{"compound": "SnCdTe2", "space_group": "R3m", "method": "LDA", "volume [Å³/atom]": 38.0}
{"compound": "CaMgTeSO8", "space_group": "P3m1", "method": "PBEsol", "volume [Å³/atom]": 14.0}
{"compound": "MnFe2Pt2Co5", "space_group": "P4/mmm", "method": "MACE-MPA-0 (machine-learned potential)", "volume [Å³/atom]": 12.4}
{"compound": "MnFe9CoPt", "space_group": "I4/mmm", "system": "I4/mmm-ordered, unlike-pair fraction 100%", "method": "r²SCAN", "volume [Å³/atom]": 12.2}
{"compound": "CdSc2HfO6", "space_group": "P-6m2", "method": "mBEEF", "volume [Å³/atom]": 13.5}
{"compound": "NaLaHf2O6", "space_group": "P4/mmm", "method": "MACE-MPA-0 (machine-learned potential)", "volume [Å³/atom]": 13.8}
{"compound": "SrAl6Zn4", "space_group": "P-6m2", "method": "PBEsol", "volume [Å³/atom]": 17.7}
{"compound": "Nb7Ni6", "space_group": "R-3m", "method": "PET-OMat-S (machine-learned potential)", "volume [Å³/atom]": 14.6}